{"compound": "gallium zinc oxide (amorphous, 1 Ga per 1 Zn)", "system": "O atom (bonded to 1 Ga and 3 Zn; 3.11 Å from the defect) at an O vacancy (charge 0; the missing O was bonded to 1 Ga and 3 Zn; nearest metals Zn at 1.4 Å, Zn at 1.8 Å, Zn at 2.1 Å, Ga at 2.2 Å and Ga at 3.5 Å)", "method": "r2SCAN meta-GGA", "remark": "such values missed their lab check; a learned potential made the glass", "¹⁷O quadrupolar coupling constant C_Q [MHz]": -3.11, "EFG asymmetry parameter η": 0.52}
{"compound": "decomposition of surface-bound CH2CCH2 to surface-bound CH2CCH and hydrogen adatom on Pt(111)", "method": "harmonic transition-state theory on r²SCAN+rVV10//rev-vdW-DF2", "remark": "the same calculation in rev-vdW-DF2 missed its lab check on barriers", "log10 of the rate constant of the forward reaction in s⁻¹ at 200 °C": 6.4, "log10 of the rate constant of the forward reaction in s⁻¹ at 300 °C": 7.5, "log10 of the rate constant of the forward reaction in s⁻¹ at 400 °C": 8.4, "300 °C reverse rate constant per site at unit coverages, log10(k/s⁻¹)": 5.6, "log10 of the reactive uptake coefficient per gas-surface collision at T = 300 °C": 0.0}
{"compound": "C", "space_group": "Fd-3m", "system": "S(C)–B(C) complex, lowest-energy configuration for each charge state", "method": "HSE06 hybrid DFT", "(+1/0) CTL above the VBM [eV]": 3.81, "pressure coefficient of the (+1/0) transition level relative to the valence band maximum [meV/GPa]": 4, "d[EC − ε(+1/0)]/dP [meV/GPa]": 1}
{"compound": "Si dangling bond with three N back-bonds plus an added H atom near the interface between Si3N4 and the polar faces of Al0.25Ga0.75N", "system": "5.1 Å deep in a-Si3N4 on N-face Al0.25Ga0.75N (000-1), interface 2", "method": "r2SCAN meta-GGA", "remark": "one site in one model; shallow levels aren't counted; a lower structure may be missing; a form with H as a separate proton is probably lower", "equilibrium defect charge state across the full band gap of Al0.25Ga0.75N [e]": 0.00}